crystal & space group & case & functional & γ$_{surf}$ [J m-2] \\
\hline
AlPt$_5$Ta (113) surface & P4/mmm & - & r²SCAN & 1.96 \\
niobium diarsenide (NbAs$_2$) & C2/m & (20$\bar{1}$) slab & r²SCAN & 1.10 \\
O$_6$SbScZn$_2$ (10$\bar{1}$7) surface & R3 & - & r²SCAN & 1.50 \\
DyOF & F-43m & (211) surface & r²SCAN & 1.29 \\